DFT results

Q: What does Boltzmann equation in r²SCAN+rVV10 give for HfZrS6 (No. 6) (temperature: 300)?
A: The mean κ_lat at T = 300 K obtained by solving the phonon Boltzmann equation with r2SCAN force constants is 10.69 W/mK, the minimum over directions of the lattice thermal conductivity (LTC) at 300 K using r²SCAN with a dispersion correction is 1.48 W/mK, the lattice thermal conductivity anisotropy ratio κ_max/κ_min at 300 K (BTE, r2SCAN) is 13.86, the r2SCAN+vdW average phonon linewidth-to-frequency ratio at 300 K is 1.2 % and the fraction of the phonon thermal conductivity carried by interband tunneling at 300 K (r2SCAN BTE) is 1.06 %.

Q: What does Boltzmann equation in r²SCAN give for MgZnBr4 (No. 110) (temperature: 300)?
A: The mean κ_lat at T = 300 K obtained by solving the phonon Boltzmann equation with r2SCAN force constants is 0.25 W/mK, the smallest eigenvalue of the κL tensor at 300 K (r2SCAN-BTE) is 0.22 W/mK, the lattice thermal conductivity anisotropy ratio κ_max/κ_min at 300 K (BTE, r2SCAN) is 1.42, the mode-averaged phonon linewidth normalized by frequency at 300 K with the r2SCAN meta-GGA is 4.5 % and the r2SCAN coherence fraction κC/(κP + κC) at 300 K is 53 %.

Q: What does Boltzmann equation in r²SCAN+rVV10 give for CdBe4Te5 (No. 115) (temperature: 300)?
A: The mean κ_lat at T = 300 K obtained by solving the phonon Boltzmann equation with r2SCAN force constants is 10.74 W/mK, the minimum over directions of the lattice thermal conductivity (LTC) at 300 K using r²SCAN with a dispersion correction is 4.08 W/mK, the r2SCAN+rVV10 anisotropy ratio (max/min) of the lattice thermal conductivity at 300 K is 3.5, the r2SCAN+vdW average phonon linewidth-to-frequency ratio at 300 K is 0.6 % and the fraction of the phonon thermal conductivity carried by interband tunneling at 300 K (r2SCAN BTE) is 1.39 %.

Q: What does Boltzmann equation in r²SCAN give for ZnWN2 (P63mc) (temperature: 300)?
A: The mean κ_lat at T = 300 K obtained by solving the phonon Boltzmann equation with r2SCAN force constants is 21.23 W/mK, the r2SCAN phonon thermal conductivity κph in the direction of poorest heat conduction at 300 K is 11.76 W/mK, the r2SCAN anisotropy ratio (max/min) of the lattice thermal conductivity κL at 300 K is 2.2, the mode-averaged phonon linewidth normalized by frequency at 300 K with the r2SCAN meta-GGA is 1.5 % and the fraction of the phonon thermal conductivity carried by interband tunneling at 300 K (r2SCAN BTE) is 0.52 %.

Task: estimate the Boltzmann equation in r²SCAN result for BeGeN2 (No. 115) (temperature: 300).
Answer: mean κ_lat at T = 300 K obtained by solving the phonon Boltzmann equation with r2SCAN force constants 116.23 W/mK, r2SCAN phonon thermal conductivity κph in the direction of poorest heat conduction at 300 K 67.0 W/mK, lattice thermal conductivity anisotropy ratio κ_max/κ_min at 300 K (BTE, r2SCAN) 2.09, average phonon broadening relative to mode frequency at 300 K from the BTE with the r2SCAN functional 0.22 % and fraction of the phonon thermal conductivity carried by interband tunneling at 300 K (r2SCAN BTE) 0.06 %

Task: estimate the Boltzmann equation in r²SCAN result for PbAl2O4 (No. 4) (temperature: 300).
Answer: mean κ_lat at T = 300 K obtained by solving the phonon Boltzmann equation with r2SCAN force constants 2.19 W/mK, smallest eigenvalue of the κL tensor at 300 K (r2SCAN-BTE) 2.07 W/mK, lattice thermal conductivity anisotropy ratio κ_max/κ_min at 300 K (BTE, r2SCAN) 1.15, mode-averaged phonon linewidth normalized by frequency at 300 K with the r2SCAN meta-GGA 2.6 % and fraction of the phonon thermal conductivity carried by interband tunneling at 300 K (r2SCAN BTE) 26.00 %

Task: estimate the Boltzmann equation in r²SCAN result for ScCr(BO3)2 (No. 148) (temperature: 300) (remark: without scattering by spins).
Answer: mean κ_lat at T = 300 K obtained by solving the phonon Boltzmann equation with r2SCAN force constants 24.38 W/mK, smallest eigenvalue of the κL tensor at 300 K (r2SCAN-BTE) 20.79 W/mK and lattice thermal conductivity anisotropy ratio κ_max/κ_min at 300 K (BTE, r2SCAN) 1.26

Task: estimate the Boltzmann equation in r²SCAN result for BCT-ZnO (temperature: 300).
Answer: mean κ_lat at T = 300 K obtained by solving the phonon Boltzmann equation with r2SCAN force constants 25.65 W/mK, r2SCAN phonon thermal conductivity κph in the direction of poorest heat conduction at 300 K 24.3 W/mK, lattice thermal conductivity anisotropy ratio κ_max/κ_min at 300 K (BTE, r2SCAN) 1.17, average phonon broadening relative to mode frequency at 300 K from the BTE with the r2SCAN functional 1.55 % and fraction of the phonon thermal conductivity carried by interband tunneling at 300 K (r2SCAN BTE) 0.76 %
Experiment gives ZnO (P63mc) a thermal conductivity of 60 W/(m K) (ceramic, 298 K, 0.5% porosity).